| crystal | system | functional | remark | result |
|---|---|---|---|---|
| dissociation step *Ir(CH2CHCH2)(CO)3 → *Ir(CH2CHCH2)(CO)2 + *CO on O/Ir(211) with 7.7 O atoms per nm² already on the surface | A = 1.82 nm² | harmonic transition-state theory on r2SCAN+rVV10//rev-vdW-DF2 | the same calculation in rev-vdW-DF2 missed its lab check on clean surfaces' barriers; may be too fast, as any rise to the separated fragments isn't counted | log10 of the reaction probability per collision from the gas (300 °C, if the layer doesn't block it) 0.0 |
| reaction Rh(cod)(Cp)* → Rh(cyclo[CCHCHCHCH])(cod)* + H* on Rh(211) precovered with 7.3 CO per nm² | 1.78 nm² cell, cod: 1,5-cyclooctadiene | harmonic transition-state theory on rev-vdW-DF2 | this method missed its lab check on clean surfaces' barriers; may be too fast, as any rise to the separated fragments isn't counted | log10 of the reaction probability per collision from the gas (300 °C, if the layer doesn't block it) 0.0 |
| the reaction Ru(dmbd)(CO)3* → Ru(CO)3* + dmbd* on Ru(10-15) precovered with 5.9 NH per nm² | 1.69 nm² cell, dmbd: 2,3-dimethylbutadiene | harmonic transition-state theory on rev-vdW-DF2 | this method missed its lab check on clean surfaces' barriers; the layer rearranges into a higher form than its reference, and a lower one may exist; the search may have missed a lower arrangement of the layer; may be too fast, as any rise to the separated fragments isn't counted | log10 of the reaction probability per collision from the gas (300 °C, if the layer doesn't block it) 0.0 |
| AlCpCl2* dissociating to AlCpCl* + Cl* on the mixed Al/Ru termination of RuAl(110) | - | harmonic transition-state theory on rev-vdW-DF2 | this method missed its lab check on barriers | log10 of the reaction probability per collision from the gas (300 °C) 0.0 |
| elementary step MoOF4* → MoF4* + O* on O-covered Mo(110) with 10.7 preadsorbed O atoms per nm² | A = 1.12 nm² | harmonic transition-state theory on rev-vdW-DF2 | this method missed its lab check on clean surfaces' barriers; the layer has a lower arrangement that the search missed; the layer rearranges into a higher form than its reference, and a lower one may exist; may be too fast, as any rise to the separated fragments isn't counted | log10 of the reaction probability per collision from the gas (300 °C, if the layer doesn't block it) 0.0 |
| the reaction SiH2I2* → SiHI2* + H* on Si-terminated PtSi(011) (axes b < a < c) precovered with 3.8 CH3 per nm² | 1.58 nm² cell | harmonic transition-state theory on r2SCAN+rVV10//rev-vdW-DF2 | the same calculation in rev-vdW-DF2 missed its lab check on clean surfaces' barriers; any barrier to entering the layer is left out | log10 of the reaction probability per collision from the gas (300 °C, if the layer doesn't block it) -1.2 |
| the reaction Si3H8* → SiH3SiHSiH3* + H* on Si-terminated tetragonal WSi2(112) precovered with 9.6 CO per nm² | 1.24 nm² cell | harmonic transition-state theory on rev-vdW-DF2 | this method missed its lab check on clean surfaces' barriers; the layer has a lower arrangement that the search missed; the surface itself rearranges; counts from the reactant's rearranged layer; the top may be too high, as its layer is in a higher form than the reactant's; the search may have missed a lower arrangement of the layer; may include a further rebuilding of the surface; the layer is metastable | log10 of the reaction probability per collision from the gas (300 °C, if the layer doesn't block it) -20.6 |
| Si2Cl6* dissociation to 2 SiCl3* on the Si termination of CoSi2(111), precovered with 16.1 Si per nm² | A = 1.12 nm² | harmonic transition-state theory on RPBE//rev-vdW-DF2 | a lower path, on which other bonds change too, may exist; only an estimate, as no saddle converged; may be too fast, as any rise to the separated fragments isn't counted | log10 of the reaction probability per collision from the gas (300 °C) -23.9 |
| the reaction Nb(CH3)3Cl2* → Nb(CH2)(CH3)2Cl2* + H* on Si-terminated NbSi2(10-12) precovered with 9.8 H per nm² | 1.53 nm² cell | harmonic transition-state theory on RPBE//rev-vdW-DF2 | the surface itself rearranges; the layer rearranges into a higher form than its reference, and a lower one may exist; may be too fast, as any rise to the separated fragments isn't counted | log10 of the reaction probability per collision from the gas (300 °C, if the layer doesn't block it) -23.7 |
| Ni(CH2CHCH2)2* → Ni(CH2CHCH2)* + CH2CHCH2* step on a mixed Ni/Si-terminated NiSi(111) slab carrying 5.2 co-adsorbed Cl per nm² | A = 1.16 nm² | harmonic transition-state theory on RPBE//rev-vdW-DF2 | the layer rearranges into a higher form than its reference, and a lower one may exist; the search may have missed a lower arrangement of the layer; may be too fast, as any rise to the separated fragments isn't counted | log10 of the reaction probability per collision from the gas (300 °C, if the layer doesn't block it) -11.8 |
| the reaction AlCl3* → AlCl2* + Cl* on Al/Co-terminated CoAl(110) precovered with 6.6 CO per nm² | 0.91 nm² cell | harmonic transition-state theory on optB88-vdW//rev-vdW-DF2 | the same calculation in rev-vdW-DF2 missed its lab check on clean surfaces' barriers; the saddle has no imaginary mode on a rigid slab; the layer rearranges into a higher form than its reference, and a lower one may exist; may be too fast, as any rise to the separated fragments isn't counted | log10 of the reaction probability per collision from the gas (300 °C, if the layer doesn't block it) -2.7 |